Q: What does HSE06 give for orthorhombic ordered PbS0.75Te0.25 (space group Cmmm, No. 65)?
A: The cell volume per atom is 28.6 Å3/atom.

Task: estimate the PBEsol result for L12 TiIr3 (remark: without LO-TO splitting).
Answer: maximum zone-center phonon frequency (no LO-TO splitting) 217 1/cm

Task: estimate the TM result for yuanjiangite (AuSn).
Answer: D(E) averaged from about 0.2 eV below to about 0.2 eV above E_F 0.332 states/eV per atom and average electron speed at the Fermi level 11.46 10⁵ m/s

Task: estimate the HISS+SOC result for orthorhombic SrSn4Se2S3 (space group Imm2, No. 44).
Answer: electron effective mass m* 0.19 m_e

Task: estimate the HSE06 result for orthorhombic W2V3 (space group Fmmm, No. 69).
Answer: cell volume per atom 14.2 Å3/atom

Q: What does PBEsol+SOC give for monoclinic Sc2CrN3 (space group C2/m, No. 12)?
A: The highest spin magnetic moment among all atomic sites is 2.468 Bohr magnetons and the maximum absolute local orbital moment is 0.028 Bohr magnetons.

Q: What does PET-OMat-S (machine-learned potential) give for Heusler Co2FeSi (+2.25% biaxial strain in the (001) plane)?
A: The lowest ω_opt(Γ) (< 0 if imaginary) is 193.1 1/cm.

Q: What does r2SCAN+SOC give for orthorhombic YB (space group Cmcm, No. 63)?
A: The lowest ω_opt(Γ) (< 0 if imaginary) is 133.6 1/cm.

Task: estimate the PBEsol result for CsNa2I3 (space group P-3m1).
Answer: E_f -1.48 eV per atom

Task: estimate the PBEsol result for CaZn4 (space group I4/mmm).
Answer: c-axis resistivity–mean free path product 10.06 10⁻¹⁶ Ω m²

Task: estimate the HSE06 result for ZnGeO3 ilmenite (-1.2% biaxial strain in the (0001) plane).
Answer: calculated VBM–CBM gap 4.60 eV

Q: What does MACE-MPA-0 (machine-learned potential) give for YInCO (space group R-3m)?
A: The compression modulus is 124 GPa.

Q: What does HSE06 give for Al3Ga5P3As4Sb (space group Pm)?
A: The cell volume per atom is 22.7 Å3/atom.

Q: What does r²SCAN give for orthorhombic La2Pd2Si (space group Immm, No. 71) (remark: doubtful: the average over energy may be far from the value at the Fermi level itself, and can even change the other way)?
A: The D(E) averaged from about 0.2 eV below to about 0.2 eV above E_F is 0.373 states/eV per atom.

Q: What does PBEsol give for Al3NAs2 (space group I-4m2) (at 16 GPa) (remark: without LO-TO splitting)?
A: The maximum zone-center phonon frequency (no LO-TO splitting) is 654 1/cm.

Task: estimate the HSE06 result for Ag2HgSnSTe3 (space group Cm) (at 6 GPa).
Answer: cell volume per atom 27.5 Å3/atom

Q: What does PBEsol give for rhombohedral NaTlS2 (space group R3m, No. 160)?
A: The cell volume per atom is 22.3 Å3/atom.

Task: estimate the PET-OMat-S (machine-learned potential) result for SiTe2 (space group I-42d) (+0.8% uniaxial strain along [001]).
Answer: cell volume per atom 35.9 Å3/atom

Q: What does PET-OMAD-S (machine-learned potential) give for tetragonal Cd3Sn2SeTe4 (space group I4mm, No. 107) (remark: without LO-TO splitting)?
A: The maximum zone-center phonon frequency (no LO-TO splitting) is 152 1/cm.

Q: What does PET-MAD-S 1.6 (machine-learned potential) give for tetragonal Cu2CdGeS4 (space group I-42m, No. 121)?
A: The elastic constant C44 is 36.61 GPa, the isotropic Poisson ratio (VRH) is 0.338, the isotropic aggregate V_P is 4.779 km s⁻¹, the polycrystalline transverse sound velocity is 2.364 km s⁻¹ and the Debye temperature from elastic wave velocities is 292.1 K.

Task: estimate the PET-MAD-S 1.6+D3(BJ) (machine-learned potential) result for cubic Li4HF3 (space group Pm-3m, No. 221).
Answer: E_f -2.56 eV per atom

Task: estimate the PBEsol result for rhombohedral CuF3 (space group R-3c, No. 167) (-1.2% biaxial strain in the (10-10) plane) (remark: without LO-TO splitting).
Answer: maximum zone-center phonon frequency (no LO-TO splitting) 568 1/cm

Q: What does PBEsol give for monoclinic Sb3Al2AsN2P2 (space group Cm, No. 8) (on the lattice of In3Al2AsN2P2) (remark: doubtful: the result may have an error that comes from the set-up or the analysis)?
A: The average Sb-site bond length (first coordination sphere) is 2.464 angstrom.

Task: estimate the MACE-MPA-0 (machine-learned potential) result for orthorhombic Cu2GeS2Se (space group Imm2, No. 44) (-1% biaxial strain in the (001) plane).
Answer: lowest ω_opt(Γ) (< 0 if imaginary) 66.02 1/cm